Computed values

orthorhombic silver magnesium indium sulfide (AgMg₂InS₄) [Pmn2₁, orthorhombic], temperature: 600, bands: hse06, carriers: electrons, doping: 19 by strained cells' stresses (r2SCAN) => longitudinal modulus, as AMSET was given it 82 GPa
tetragonal indium aluminum antimonide (InAlSb₂) [P4̄m2, tetragonal] by strained cells' stresses (r2SCAN) => longitudinal modulus, as AMSET was given it 85 GPa
tetragonal Be₄Te₃Se [P4̄m2, tetragonal], temperature: 300, carriers: electrons, doping: 19 by strained cells' stresses (r2SCAN+rVV10) => longitudinal modulus, as AMSET was given it 126 GPa
Y3GaS6 [R3] by strained cells' stresses (r2SCAN) => longitudinal modulus, as AMSET was given it 108 GPa
orthorhombic Cu₂ZnGeSe₂S₂ [Pmn2₁, orthorhombic] by strained cells' stresses (r2SCAN) => longitudinal modulus, as AMSET was given it 119 GPa
orthorhombic LaInO3 [Pnma] by strained cells' stresses (r2SCAN) => longitudinal modulus, as AMSET was given it 240 GPa
MgHg2Se3 [Imm2] by strained cells' stresses (r2SCAN+rVV10) => longitudinal modulus, as AMSET was given it 71 GPa
tetragonal Ba₄In₂Te₂Se₅ [P4/mbm, tetragonal] by strained cells' stresses (r2SCAN) => longitudinal modulus, as AMSET was given it 52 GPa